First-principles data

Formula  Space group  Method  Fermi-level DOS including spin-orbit effects [per eV per atom]
YMgBi2  P4/nmm  r²SCAN+rVV10  0.29